PBEsol run on KLi2P [R3m] finished: electron band mass = 0.20 mₑ
HLE17 run on Ba3In2As4 [C2/c] finished: electron band mass = 0.21 mₑ